Simulation summary

an isolated slab with 6 metal-atom layers built from bulk P42/nmc Hf0.5Zr0.5O2 in the (101) orientation (indexed on a 3.6 × 3.6 × 5.2 Å cell, Hf and Zr in alternate planes, with 2 H2O taken up on each face, doped with 2 Y for Hf and 1 O vacancy per 45 Å² cell, dopants in the outermost cation layer at the face with the higher vacuum level before doping) was studied in r²SCAN on r²SCAN+rVV10 geometries (remark: not checked against measurements; sensitive to the arrangement of H), where its change on doping in the vacuum-level step (face with the higher vacuum level before doping minus face with the lower vacuum level before doping) equals -1.64 eV.

Within DD-PBE0 on HSE06 geometries, Cl on O's site next to interstitial F in monoclinic ZrO2 [P21/c] (charge -1, spin 1/2, on the O site with 3 Zr at a mean 2.09 Å, about C1 symmetry, nucleus: Cl with 4 Zr at 2.48 to 2.85 Å, 5 O at 2.54 to 2.82 Å and 1 F at 2.55 Å, part of the defect, 2.48 Å from the atom with the most spin) is found to have a net spin on the atom (in its Voronoi cell) of 0.016 electrons.

Within r2SCAN meta-GGA, substitutional Cl on the O site in amorphous In-Zn-O (In:Zn = 1:1) (3-fold O site, pre-defect bonds to In of 2.08/2.12/2.15 Å) (remark: a learned potential made the glass; not checked against measurements; one site in one model; one of its charges may have a lower form; may include the glass's own relaxation; includes a lasting rearrangement of the glass; in a larger cell the conduction band may take its electrons) is found to have a transition level below conduction band (+1/-1) of -0.91 eV.

The reaction O-GaEt2* + H2O2 → O-GaEt(OEt)* + H2O (oxidant's insertion; following O-H* + GaEt3 → O-GaEt2* + C2H6; the grafted Ga is bonded to one O and one OH of the surface) on β-phase Ga2O3(010) surface after hydroxylation, with areal densities of 5.8 nm⁻² for terminal OH and 5.8 nm⁻² for bridging OH (1.37 nm² surface cell) was studied in transition-state theory on rev-vdW-DF2//r²SCAN+rVV10 (remark: not checked against measurements; a higher saddle may lie on the way; a lower path may exist; a structure isn't fully relaxed; the barrier may be largely the molecule's release from another site), where its log10 of the rate constant of crossing the barrier in s⁻¹ (from the adsorbed state, 400 °C) equals 5.8.

Within r2SCAN meta-GGA, 90° Shockley partial dislocation with an He interstitial in Si [#227] (Burgers vector 1/6⟨112⟩, line along ⟨110⟩, glide plane (111), core structure: glide set, with the double-period reconstruction, one defect per 15.4 Å of line) is found to have a distance from He to its nearest atom (in the bulk, charge 0) of 2.40 Å, a Löwdin charge of He (in the bulk, charge 0) of 0.06 e and a relaxation volume (in the bulk, charge 0) of 4.4 Å³.

a 2-atom Al nanocluster on a bare rutile TiO2(110) support (unreacted with the surface) was studied in DFT (PBEsol) (remark: the same calculation in r2SCAN+rVV10 missed its lab check; an atom lies within the surface; the lowest form lies wholly beneath the top layer; the two forms lie at unlike depths, so it's no preference of shape; depends on the slab's thickness), where its energy of the heaped or upright form less the flat-lying form equals 3.87 eV.

An O atom (bonded to 1 Si at 1.63 Å and 2 In at 2.10 to 2.47 Å; 2.9 Å from the defect's centre; 1.5 Å into the amorphous InGaZnO4 from the interface) at an O vacancy with added N (charge 0; spin moment 1 μB; 1.3 Å into the amorphous InGaZnO4 from the interface) in a stack of amorphous SiO2 on amorphous InGaZnO4 was studied in PBEsol ΔSCF on HSE06 geometries (remark: atoms' shifts narrowly missed their lab check; one small model of the interface), where its initial-state part of the O 1s shift (relative to the same atom without the defect) equals -0.17 eV and its final-state (screening) part of the O 1s shift (relative to the same atom without the defect) equals -0.11 eV.

Rhodium incorporated on the vanadium sublattice in vanadium nitride (V2N) [#162] was studied in optB86b-vdW on r²SCAN geometries (remark: not checked against measurements), where its solution energy (against bulk Rh and bulk V) equals 2.27 eV.

An O atom (in CH3O; bonded to C, and to Ti of the surface) of reacted SiMe3(OMe) (split into C3H9Si (on Si and Ti) and CH3O (on Ti)) on bare C54-TiSi2(001) (coverage 0.64 per nm²) was studied in PBEsol ΔSCF on r²SCAN+rVV10 geometries (remark: not checked against measurements; the thin slab distorts; the surface is metastable, as it has a lower form; other products may be lower), where its core-level O 1s binding-energy shift (relative to O bonded to C and Si in gaseous SiMe3(OMe), after adding the adsorbate-free surface's work function) equals -2.59 eV.

Within r²SCAN+rVV10, RuCp2 on bare W(110) (coverage 0.88 × 10¹⁴ cm⁻², molecular state) (remark: this method missed its lab check; partly dissociated, with a bond stretched by over 18%) is found to have an adsorption energy (negative if bound) of -4.14 eV.

Within r²SCAN+rVV10//rev-vdW-DF2, the reaction SiH2I2* → SiH2I* + I* on Co/Si-terminated CoSi(100) precovered with 20.5 Co per nm² (1.17 nm² cell) (remark: the same calculation in rev-vdW-DF2 missed its lab check on clean surfaces' barriers; the energy of spin polarization is rev-vdW-DF2's; an adsorbed state may be short-lived; the slab's lower magnetic state isn't used; further bonds break past the saddle) is found to have a reverse activation barrier from the separately adsorbed products of 3.18 eV.

An O atom (bonded to 1 Si at 1.61 Å and 1 Ga at 1.83 Å with an angle of 155°; 3.0 Å from the defect's centre; 1.0 Å into the amorphous SiO2 from the interface at the Ga face (0001) of GaN) at a Ga dangling bond (backed by three N) with added Cl (charge 0; 0.1 Å into the amorphous SiO2 from the interface at the Ga face (0001) of GaN) in a stack of SiO2 on the polar faces of GaN was studied in PBEsol ΔSCF on HSE06 geometries (remark: atoms' shifts narrowly missed their lab check; one small model of the interface), where its core-level O 1s binding-energy shift (relative to the mean line inside the amorphous SiO2 without the defect) equals -1.33 eV, its initial-state part of the O 1s shift (relative to the mean line inside the amorphous SiO2 without the defect) equals -0.19 eV and its final-state (screening) part of the O 1s shift (relative to the mean line inside the amorphous SiO2 without the defect) equals -1.14 eV.

Interstitial carbon adjacent to a substitutional tin dopant in cubic diamond (C) (energetically preferred configuration in each charge state) was studied in HSE06 hybrid DFT (remark: depends on the cell's size; the spin is unsure), where its transition level above valence band (+1/0) equals 1.13 eV, its pressure coefficient of the transition level's height above the valence band (+1/0) equals 3 meV/GPa and its pressure coefficient of the transition level's depth below the conduction band (+1/0) equals 2 meV/GPa.

iridium oxide (IrO2) [#136] (rutile-type lattice, shear plane (110), shear direction [001], with relaxation of all other stresses) was studied in r2SCAN meta-GGA, where its volume change (at 21% shear strain) equals 0.0 %, its volume change (at 24.5% shear strain) equals 0.2 % and its volume change (at 28% shear strain) equals 0.6 %.

Within rev-vdW-DF2, the band of the O-H stretch of weakly hydrogen-bonded OH bonded to Si (the higher in wavenumber of 2 such; 2 modes per cell) at the reacting site before the step O-SiMe3* + MoO2Cl2 → O-MoO2Cl* + SiMe3Cl (earlier: SiMe3(NMe2) binds at O-H and loses NMe2 as HNMe2) on hydroxylated α-cristobalite SiO2(101) (single silanols, 4.9 OH/nm²) (cell area 1.6 nm²) (remark: such values missed their lab check in r2SCAN+rVV10) is found to have a harmonic wavenumber (intensity-weighted mean) of 3608 cm-1.

Within CCSD(T)//ωB97X-D3(BJ), the ligand redistribution NbHCl4(g) + SiH4(g) → NbH2Cl3(g) + SiH3Cl(g) (remark: not checked against measurements; its basis overbinds saddles with such heavy atoms, so the barrier is probably too low) is found to have an activation enthalpy at 298 K (from separated reactants, singlet path) of 81.2 kJ/mol.

Within r2SCAN meta-GGA, an extra Pb atom in organosilicate glass (SiCOH) with CH2 as a quarter of its bridges (charge +1, mean over cells' lowest sites) (remark: this method missed its lab check; the glass is a bond-switching model) is found to have a distance from Pb to its nearest atom of 2.55 Å.

A Cl atom (in Cl4Ta; bonded to Ta, and to Zn of the surface; one of 2 alike) of reacted TaCl5 (split into Cl4Ta (on F, O and Zn) and Cl (on Zn)) on fluorinated wurtzite ZnO(10-10) (F coverage 11.9 nm⁻²) (surface coverage 0.75 nm⁻²) was studied in PBEsol ΔSCF on r²SCAN+rVV10 geometries (remark: not checked against measurements; the surface is metastable, as it has a lower form; other products may be lower), where its core-level Cl 2p3/2 binding-energy shift (relative to Cl bonded to Ta in gaseous TaCl5, a mean over 5 such atoms) equals -0.04 eV.

Within r²SCAN+rVV10//rev-vdW-DF2, the elementary step SiCl2F2* → SiClF2* + Cl* on the Si-terminated (210) surface of HfSi (cell with b < c < a) (remark: the same calculation in rev-vdW-DF2 missed its lab check; DFT didn't follow the whole path) is found to have an activation barrier from the adsorbed reactant of 0.33 eV and an energy of the transition state relative to the gas-phase reactant of -0.28 eV.

Within harmonic transition-state theory on optB88-vdW//rev-vdW-DF2, the surface reaction SiHCl3(ads) → SiHCl2(ads) + Cl(ads) on Ni/Si-terminated NiSi(111) initially covered with CO at 8.6 per nm² (surface cell area 1.16 nm²) (remark: the same calculation in rev-vdW-DF2 missed its lab check on clean surfaces' barriers; the surface itself rearranges; the barrier may be too high, as the path starts above the reactants' lowest state; the layer rearranges into a higher form than its reference, and a lower one may exist; further bonds break past the saddle) is found to have a log10 of the forward rate constant in s⁻¹ (200 °C) of -12.9, a log10 of the forward rate constant in s⁻¹ (300 °C) of -8.4 and a log10 of the forward rate constant in s⁻¹ (400 °C) of -5.3.

A Ga atom (bonded to 4 O; 3.57 Å from the defect) at an O vacancy holding one H (charge -1; as H on metal; the missing O was bonded to 2 In and 2 Zn; nearest metals Zn at 1.7 Å, Zn at 1.9 Å, In at 2.4 Å, Zn at 2.5 Å and Ga at 3.2 Å) in amorphous indium gallium zinc oxide with an atomic ratio of In:Ga:Zn = 3:1:1 was studied in LAK on r²SCAN geometries (remark: such values missed their lab check; a learned potential made the glass; it may ionize in a larger cell; metals trap two of the electrons, and in HSE06 such forms are almost never as stable as charge +1; includes a lasting rearrangement of the glass), where its quadrupole coupling C_Q of ⁷¹Ga equals -11.7 MHz.

Cleavage along a (111) plane doped with In at Cu sites in Cu [#225] (Γ_In = 18.09 nm⁻² (1 per primitive 2D cell), cell charge q = 0, cleaved between atomic planes spaced by 2.06 Å) was studied in RPBE on rescaled r²SCAN geometries (remark: the same calculation in r2SCAN missed its lab check), where its change in the relaxed work of separation per In atom (its segregation energy from the crystal to the new surface, negative if it embrittles) equals -0.53 eV and its relative change in the relaxed work of separation (from the pure crystal's) equals -65.7 %.

A vacant phosphorus site adjacent to cadmium incorporated on the indium sublattice in zinc-blende InP (charge 0, atom: Cd with 3 P at 2.49 Å, part of the defect) was studied in r²SCAN ΔSCF (remark: such values missed their lab check, which had only other elements; one k-point can split like atoms by about 0.3 eV), where its core-level Cd 3d binding-energy shift (relative to Cd on In's site at charge -1) equals 0.80 eV, its initial-state part of the Cd 3d shift (relative to Cd on In's site at charge -1) equals 0.74 eV and its final-state (screening) part of the Cd 3d shift (relative to Cd on In's site at charge -1) equals 0.06 eV.

Within rev-vdW-DF2, the band of the antisymmetric N-H stretch of weakly hydrogen-bonded NH2 bonded to Si (3 modes per cell) at the reacting site before the step N-H* + Ru(EtCp)(dmpd) → N-Ru(EtCp)* + Hdmpd (dmpd = 2,4-dimethylpentadienyl) on β-phase Si3N4 (0001) surface with areal densities of 6.0 NH2/nm² and 6.0 NH/nm² (cell area 1.5 nm²) is found to have a mean length of the stretching bonds of 1.021 Å.